Simulation summary

[PBEsol] AgIn (P4/mmm, No. 123): computed band gap = 0.00 eV
[PBE] MnP-type iron monophosphide, -1.5% biaxial strain parallel to (001), zero out-of-plane strain: mean distance to the nearest neighbour = 2.211 Å, shortest distance from P to its first shell of neighbours = 2.211 Å, longest distance from P to its first shell of neighbours = 2.562 Å